{"compound": "Sc2Ti4O9", "space_group": "Cc", "method": "r2SCAN+U", "specific heat capacity at constant volume cV (T = 298 K) [kJ/(kg K)]": 0.671}
{"compound": "monoclinic LiSmP4O12", "space_group": "No. 15", "method": "DFT-r2SCAN", "specific heat capacity at constant volume cV (T = 298 K) [kJ/(kg K)]": 0.593}
{"compound": "AlVO4", "space_group": "I-4", "method": "DFT-r2SCAN", "specific heat capacity at constant volume cV (T = 298 K) [kJ/(kg K)]": 0.721}
{"compound": "monoclinic HfZrS4", "space_group": "No. 12", "method": "r2SCAN+rVV10", "specific heat capacity at constant volume cV (T = 298 K) [kJ/(kg K)]": 0.339}